Simulation summary

Within r2SCAN, tetragonal GaInPd2Ca in #129 is found to have a volume of 20.4 Å3/atom. Te_S (site 1 of 3) in a sheet of Pt2Hf2S3Se5 (on 1 of 9 sublattice sites) was studied in LDA, where its IP equals 5.81 eV. monoclinic MnSn2Te4 in #12 was studied in HSEsol, where its net spin moment equals 0.56 μ_B/atom. Neutral Pt_Zr in monoclinic PtZrSSe3 in #6 (24 atoms per supercell, pure elements as reference) was studied in HSE06+D3(BJ) (remark: doubtful: it includes the strain energy of another functional's geometry), where its defect formation enthalpy ΔHf equals 3.44 eV. Zr4IrPt7Ag4 in C2/m (close pair) was studied in HSEsol (remark: doubtful: it includes the strain energy of another functional's geometry), where its pair interaction energy (negative = attractive) equals 0.002 eV. Within HSE06, tetragonal AlLa5Mg4 (110) in #123 (slab thickness = 10.9 Å) is found to have a calculated band gap Eg of 0.00 eV. Within r2SCAN+rVV10, Fe substituting for Cu (site 2 of 3) in Ca2Cu4AlGe3 in C222 (1 in 12) (remark: doubtful) is found to have a net μ_spin per cell of 2.724 μ_B. Within vdW-DF3-opt1, F_O (site 1 of 2) in tetragonal CuIr2O6 in #136 (on 1 of 24 sublattice sites) is found to have a density of states within about 0.4 eV of the Fermi energy of 0.680 states/eV per atom. Within PBEsol+DMFT, tetragonal AgPd8 (100) in #139 (slab thickness = 8.3 Å) is found to have a largest paramagnetic-state d-shell local moment at long times of 0.157 μ_B, a largest instantaneous d-electron local moment of 0.721 μ_B and a m*/m_band of 1.284. Pb substituting for In (12-fold site) in CaZnIn5 in P4/mmm (1 in 20) was studied in r2SCAN, where its a-axis length equals 4.804 angstrom, its c equals 7.610 angstrom, its mean distance between the dopant and its 12 nearest neighbours equals 3.364 angstrom and its change in cell volume per atom equals 0.771 %. A neutral Al-on-Cr antisite in CrCuAl2 in P4/mmm (32-atom cell) was studied in r2SCAN, where its mean radial shift ⟨Δr⟩ of the defect's first neighbours (negative if inward) equals 0.019 angstrom and its largest host-atom relaxation distance equals 0.045 angstrom. monoclinic Co7V3 (100) in #12 (slab thickness = 12.4 Å) was studied in r2SCAN+rVV10 (remark: doubtful), where its net spin moment equals 0.33 μ_B/atom. Within HSE06, the (110) surface of Zr4NbPd3 in P4/mmm (7.2 Å film) is found to have a calculated band gap Eg of 0.00 eV. Within PBEsol, monoclinic CdSrSbBr in #12 is found to have a calculated band gap Eg of 0.34 eV. Within r2SCAN+rVV10, Mn substituting for Fe in FeSO4F in C2/c (1 in 4) (remark: not the ground state) is found to have a net μ_spin per cell of 19 μ_B and a highest spin moment of any atom of 4.138 μ_B. Ir_Au in beta-AuTi3 in #223 (on 1 of 8 sublattice sites) was studied in PBEsol, where its density of states within about 0.4 eV of the Fermi energy equals 1.105 states/eV per atom.